Computed values

* amorphous SiO₂ with 4.1×10¹⁴ OH/cm², reaction O-H* + MoCl5 → O-MoCl4* + HCl at a full inhibitor layer of tris(dimethylamino)(methyl)silane (bound by SiMe(NMe2)3 + H* → SiC5H15N2* + C2H7N; 1.4 per nm²), less one molecule per cell,, 1.45 nm² cell: HSE06-D3(BJ)//r2SCAN+rVV10 (remark: not checked against measurements; one patch of a glass that a learned potential made; the slab has a lower form) ETS − E(separated reactants) -0.56 eV, barrier height measured from the adsorbed state 0.77 eV, ΔETS = ETS(with inhibitor) − ETS(without inhibitor), best site on each surface -0.05 eV, ΔE, separated reactants → adsorbed products -0.77 eV, energy of the separated products relative to the separated reactants -0.42 eV
* bare Ru(0001), reaction RuO4 → RuO4* (between the inhibitors) at a full inhibitor layer of CF3COOH (bound by CF3COOH → C2O2F3* + ½ H2; 6.3 per nm²), 1.57 nm² cell: optB88-vdW//r2SCAN+rVV10 (remark: not checked against measurements; the inhibitors move aside, over an unknown barrier; the top may be a constrained point on the way into the layer) ETS − E(separated reactants) 2.67 eV, barrier height measured from the adsorbed state 2.99 eV